Calculated properties

cubic indium oxide, defect pair of silicon incorporated on the indium sublattice and aluminum incorporated on the indium sublattice, charge +1, C1 symmetry, local vibrational mode: the highest of 8 found about its light atoms, mainly a stretch of O-Si by r²SCAN (remark: its lab check passed, but had no case like this; the structure may be metastable in r2SCAN; the defect has a further local mode, which wasn't calculated) → Δω_harm (²⁸Si→³⁰Si at defect Si) -12.0 cm^-1, ¹⁶O → ¹⁸O isotope shift of the harmonic frequency for an O atom 1.67 Å from the defect Si atom -12.6 cm^-1
Si(100)-(2×1), with one Cl on each dimer atom, C atom (in C7H6O; bonded to H and 2 C; one of 5 alike) of reacted benzaldehyde (inserted into a surface Si-Si bond), coverage 0.85 per nm² by r²SCAN ΔSCF on r²SCAN+rVV10 geometries (remark: not checked against measurements; other products may be lower) → core-level C 1s binding-energy shift (relative to C bonded to H and 2 C in gaseous benzaldehyde, a mean over 5 such atoms) -1.32 eV, initial-state part of the C 1s shift (relative to C bonded to H and 2 C in gaseous benzaldehyde, a mean over 5 such atoms) -0.09 eV, final-state (screening) part of the C 1s shift (relative to C bonded to H and 2 C in gaseous benzaldehyde, a mean over 5 such atoms) -1.23 eV
additional ruthenium atom in the amorphous Y2Si2O7 matrix, defect charge 0, ensemble average over cells by r²SCAN (remark: a learned potential made the glass; a saddle is unconfirmed) → Bader charge of Ru at the transition state of migration 0.02 e, host strain energy at the saddle point of the hop 2.94 eV
HfSSe (Se-Hf-S upward) on SnS2, AbC AcB stacked heterobilayer, stacking order: bottom → top, anions: uppercase, in-plane lattices: strained to match by rev-vdW-DF2 (remark: not checked against measurements) → potential step ΔV (upper minus lower vacuum) 141.4 mV, rigid-layer shear (C) mode frequency 14.6 cm^-1, ω_LBM (rigid layers) 31.1 cm^-1
O vacancy with 2 added F atoms near the amorphous HfO2/amorphous SiO2 interface, 2.7 Å deep in a-HfO2, measured from interface 1 by HSE06 (remark: one site in one model; includes a wider rearrangement of the stack; a lower structure may be missing; not checked against measurements) → passivation energy with respect to molecular F2 for EF at midgap of amorphous HfO2 (exothermic < 0) -7.55 eV, passivation reaction energy using 2 HF as the source and giving off H2 (negative for exothermic), with EF at mid-gap of amorphous HfO2 -1.74 eV
Sn-substituted cubic SrTiO3 (Pm-3m) ([Sn] = 2.1×10²¹ cm⁻³, 12.5% of Ti sites), periodic charge-neutral doping, pristine r2SCAN lattice constants, SOC not included by HSE06 on r²SCAN geometries (remark: this method missed its lab check; forms that distort the whole host were lower) → computed change in Eg with doping (host-like valence edge to host-like conduction edge) 0.141 eV
F_O defect in amorphous InGaZnO4 with a low mass density of 4.75 g cm⁻³, averaged over sites by r²SCAN (remark: a learned potential made the glass; not checked against measurements; a lower hop is often missed; one hop doesn't show how mobile it is) → minimum Ea for a single F hop (q = +1) 1.62 eV
amorphous Ga-Zn oxide (Ga:Zn = 5:1), Ga atom (with a share of the trapped electrons; neighbours O at 1.82, 1.85, 1.90 and 1.91 Å; nearest metal Ga at 2.80 Å; 2.4 Å from the defect) at an O vacancy (charge 0; the missing O was bonded to 3 Ga; nearest metals Ga at 1.5 Å, Ga at 1.8 Å, Ga at 2.4 Å, Zn at 3.2 Å and Ga at 3.5 Å) by LAK ΔSCF on r²SCAN geometries (remark: not checked against measurements; a learned potential made the glass) → Ga 2p binding energy relative to the average for gallium in the defect-free film 0.05 eV
a single W adatom on Cu(100) with a quarter monolayer of Cl by RPBE (remark: not checked against measurements; the search for paths was incomplete; the adatom is metastable, as it's lower once it enters or rearranges the surface; it may sink or react before it hops; a saddle lies slightly off the traced path; functionals disagree on its spin; the added element's arrangement is assumed) → activation energy for adatom hopping along the easiest direction 2.376 eV
amorphous In-Ga oxide (In:Ga = 1:5), Ga atom (bonded to 4 O; 3.59 Å from the defect) at interstitial H (charge +1; as a hydroxyl; nearest metals Ga at 2.3 Å, Ga at 2.5 Å, Ga at 2.5 Å, Ga at 2.7 Å and Ga at 3.2 Å) by r²SCAN (remark: not checked against measurements; a learned potential made the glass; without the cell's charged background, about 0.2 eV higher per unit of positive charge; with the core hole its sign may differ) → initial-state chemical shift of the Ga 1s binding energy from its mean in the defect-free film 0.23 eV, change in the atom's initial-state Ga 1s binding energy on introducing the defect 0.09 eV
the reaction IrF4* → IrF3* + F* on Ir(100) by rev-vdW-DF2 (remark: this method missed its lab check) → Ea from the adsorbed reactant 0.26 eV
bare Ru(0001), band of the rock of CH3 bonded to Ru and Si (the 2nd highest in wavenumber of 3 such; one mode per cell) at the reacting site after the step SiHMe3 → SiMe3* + H*, 1.0 nm² cell by PBEsol (remark: such values missed their lab check in r2SCAN+rVV10; the product may have lower forms) → harmonic vibrational frequency 728 cm^-1
Rh(100): BHOC(CF3)(CHC(CF3)(O))* -> BOC(CF3)(CHC(CF3)(O))* + H* by harmonic transition-state theory on rev-vdW-DF2 (remark: this method missed its lab check on barriers) → base-10 logarithm of the forward reaction rate constant in s⁻¹ at 200 °C 10.9, base-10 logarithm of the forward reaction rate constant in s⁻¹ at 300 °C 11.3, base-10 logarithm of the forward reaction rate constant in s⁻¹ at 400 °C 11.6, log10 of the reverse rate constant in s⁻¹ at 300 °C, per site at unit coverages 4.3
β-Si3N4(0001) with respective NH2 and NH surface densities of 6.0 and 6.0 nm⁻², reaction N-H* + AlH3(NEtMe2) → N-AlH2(NEtMe2)* + H2 (first ligand exchange), 1.50 nm² supercell by HSE06-D3(BJ)//r²SCAN+rVV10 with a CCSD(T) cluster correction (remark: not checked against measurements; includes a rearrangement after desorption) → desorption energy of the gas-phase product -0.25 eV
a 4-atom Al cluster on bare RuAl(110), unreacted with the surface by PBEsol (remark: the same calculation in r2SCAN+rVV10 missed its lab check; a larger cell may hold a lower, longer shape) → energy of the non-flat (heaped or upright) geometry referenced to the flat-lying geometry 1.28 eV
amorphous SiO2 with 4.1 OH/nm², band of the bend of OH bonded to Si (the 2nd highest in wavenumber of 3 such; one mode per cell) at the reacting site before the step O-H* + SiH3(NiPr2) → O-SiH3* + HNiPr2, cell area 1.5 nm² by PBEsol (remark: not checked against measurements; one small patch, and a learned potential made the glass) → infrared intensity I⊥ (per cell, field perpendicular to the surface plane) 2.9 km/mol
bond scission in SiH2I2* giving SiHI2* + H* on Si-terminated tetragonal WSi2(112) after adsorption of an additional 14.5 Si atoms nm⁻², surface cell area 1.24 nm² by RPBE//rev-vdW-DF2 (remark: the surface itself rearranges; the layer rearranges into a lower form than its reference; an adsorbed state may be short-lived; the search may have missed a lower arrangement of the layer; the reactant is unbound in this method, so this means little) → Ea from the adsorbed reactant 0.48 eV
reaction MoO2(acac)2* + H* → MoO2(acac)* + Hacac* on Mo(321) precovered with 7.8 H per nm², 1.67 nm² cell, Hacac: acetylacetone (enol), acac: acetylacetonate by rev-vdW-DF2 (remark: the barrier may be far too high, as the path may not begin at the reactant's lowest pose; DFT didn't follow the whole path) → Mo-O bond length in the transition state (breaking bond) 2.00 angstrom, TS O···H distance (bond formation) 2.25 angstrom, imaginary frequency of the transition state (magnitude, rigid slab) 144 cm^-1, Bader charge on the adsorbate in the transition state (net) -2.74 e, ZPE correction to the forward barrier 0.06 eV
thermal ALD of Ti5Si3 on Si/Ti-terminated Ti5Si3(0001) from Ti(CH3)Cl3, then Si2Cl6, then H2, doses: 10 Pa for 2 s then 100 Pa for 10 s then 100 Pa for 10 s, with 5 s purges by a mean-field microkinetic model on rev-vdW-DF2 (worse than guessing on published processes) (remark: this model missed its lab check; growth from the precursor alone may be false; the model has no sink for the precursor's carbon, so any that stays limits growth; some by-products' volatility is assumed; saturation is unsure, as dense layers rebuild the surface; etching, with solid TiC favoured; that may be false, as this functional puts deposition too far uphill; not yet steady; etching may be this functional's error) → net growth per cycle (GPC) of Si at 400 °C -0.38 atoms/nm², net growth per cycle (GPC) of Ti at 400 °C -0.62 atoms/nm²
Si3N4 capped with SiO2, Si dangling bond (backed by three N) with Sb in place of the Si (charge 0; 6.6 Å into the amorphous Si3N4 from the interface; nearest its centre are Sb at 0.0 Å, N at 2.1 Å and N at 2.1 Å) in a stack by PBEsol on HSE06 geometries (remark: atoms' shifts narrowly missed their lab check; one small model of the interface) → defect-induced initial-state N 1s binding-energy shift for one atom 2.1 Å from the defect center (lower-valued of 2 site types at that distance) -0.16 eV, defect-induced N 1s core-level binding energy shift (initial-state approximation, single atom at 2.1 Å from the defect centre, higher-valued of 2 groups there) -0.06 eV, N 1s ΔBE due to the defect (initial state, single atom, r = 2.2 Å from the defect centre) -0.13 eV, N 1s ΔBE due to the defect (initial state, single atom, r = 2.6 Å from the defect centre) 0.40 eV, N 1s ΔBE due to the defect (initial state, single atom, r = 2.7 Å from the defect centre) 0.25 eV, defect-induced initial-state Si 2p binding-energy shift for one atom 2.9 Å from the defect center (lower-valued of 2 site types at that distance) -0.16 eV
HfAl3 (I4/mmm, #139), freestanding 1.88 nm (112) film, TiAl3-type structure, 8 atomic layers, 300 K, conduction along [11-1], from projections on atomic spheres by r²SCAN → fraction of the ballistic conductance carried by layer 1 from the top (Al/Hf) 19.3 %, fraction of the ballistic conductance carried by layer 2 from the top (Al/Hf) 10.2 %, fraction of the ballistic conductance carried by layer 3 from the top (Al/Hf) 9.7 %, fraction of the ballistic conductance carried by layer 4 from the top (Al/Hf) 10.8 %
bare Al(111), ordered monolayer of the thiol C11H24S (R-SH → RS* + ½ H2, R = undecyl), 4.15 molecules per nm², 2 per cell by optB88-vdW on rev-vdW-DF2 geometries (remark: not checked against measurements; a thicker slab binds a little more weakly) → reaction energy per molecule relative to the uncoated surface and gas-phase molecules (negative = favorable) -2.46 eV
gas-phase dissociative ionization e⁻ + GeMe(OMe)2 → Ge(OMe)2⁺ (rearranged) + CH3 + 2 e⁻ by CCSD(T)//ωB97X-D3(BJ) (remark: not checked against measurements) → 0 K thermochemical threshold energy 9.97 eV
the aqueous cleavage of the Si-O bond of Si(OH)2F-OSi(OH)3 (a cluster model of SiO2) by HF, 2 further explicit waters, etchant at 1 mol/L, an alternative to the lowest path found, associative path by PBE0-D3(BJ)/SMD//B3LYP-D4 (remark: this method missed its lab check) → Gibbs free energy of activation ΔG‡ at 25 °C for the greatest climb from the reactants or any previously reached minimum 42.8 kJ mol⁻¹